First-principles data

revTPSS gives L12 Ni3Sn [Pm-3m] a density of states within about 0.2 eV of the Fermi energy of 0.672 states/eV per atom and a mean Fermi velocity ⟨vF⟩ of 1.526 10⁵ m/s.